[r²SCAN with independent particles and G0W0's gap, where absorption reaches 1 per μm] CaLi2O2 [No. 164], gap: G0W0, wavelength: 193, thickness: 500: threshold energy hν for an absorption coefficient of 1 per micron = 7.74 eV
[r²SCAN with independent particles and HSE06's gap, where absorption reaches 1 per μm] Ca3BN3 [No. 123], gap: HSE06, wavelength: 589, thickness: 500 (remark: 0.92 eV above the gap): threshold energy hν for an absorption coefficient of 1 per micron = 2.25 eV
[r²SCAN with independent particles and HSE06's gap, where absorption reaches 1 per μm] AlYO3 [No. 167], gap: HSE06, wavelength: 589, thickness: 500 (remark: 0.45 eV above the gap): threshold energy hν for an absorption coefficient of 1 per micron = 7.19 eV